{"formula": "rubidium sodium molybdenum oxide RbNaMoO4", "sg": "Cc", "xc": "HSE06 with spin-orbit coupling", "Eg (HSE06+SOC) [eV]": 6.38, "spin splitting at the top of the valence band with the HSE06 hybrid functional [meV]": 0.000, "αR (VBM, HSE06) [eV Å]": 0.01, "CB-edge spin splitting Δc from HSE06 [meV]": 1, "valley splitting Δv of the valence band edge at the HSE06 level [meV]": 0.000, "offset of the smallest direct gap above the band gap from the HSE06 hybrid functional with spin-orbit interaction [eV]": 0.03}
{"formula": "BaCa2As2", "sg": "P-3m1", "xc": "HSE06 with spin-orbit coupling", "Eg (HSE06+SOC) [eV]": 2.00, "ΔSO (HSE06+SOC) [eV]": 0.251, "spin splitting at the top of the valence band with the HSE06 hybrid functional [meV]": 0.000, "αR (VBM, HSE06) [eV Å]": 0.00, "CB-edge spin splitting Δc from HSE06 [meV]": 0.000, "HSE06 Rashba coefficient αR at the CBM [eV Å]": 0.00}
{"formula": "Rb2CuAuCl6", "sg": "I4/mmm", "xc": "HSE06 with spin-orbit coupling", "Eg (HSE06+SOC) [eV]": 1.20, "spin splitting at the top of the valence band with the HSE06 hybrid functional [meV]": 0.000, "αR (VBM, HSE06) [eV Å]": 0.00, "CB-edge spin splitting Δc from HSE06 [meV]": 0.000, "HSE06 Rashba coefficient αR at the CBM [eV Å]": 0.00, "valley splitting Δv of the valence band edge at the HSE06 level [meV]": 0.000}
{"formula": "HfIBr2", "sg": "Amm2", "xc": "HSE06 with spin-orbit coupling", "Eg (HSE06+SOC) [eV]": 0.83, "spin splitting at the top of the valence band with the HSE06 hybrid functional [meV]": 0.000, "αR (VBM, HSE06) [eV Å]": 0.22, "HSE06 VB-edge uniaxial spin fraction [%]": 100, "HSE06-calculated overall uniaxial share of spin polarisation at the valence band edge [%]": 100, "CB-edge spin splitting Δc from HSE06 [meV]": 16}
{"formula": "NaLuO2", "sg": "I41/amd", "xc": "HSE06 with spin-orbit coupling", "Eg (HSE06+SOC) [eV]": 5.75, "spin splitting at the top of the valence band with the HSE06 hybrid functional [meV]": 0.000, "αR (VBM, HSE06) [eV Å]": 0.00, "CB-edge spin splitting Δc from HSE06 [meV]": 0.000, "HSE06 Rashba coefficient αR at the CBM [eV Å]": 0.00, "valley splitting Δv of the valence band edge at the HSE06 level [meV]": 0.000}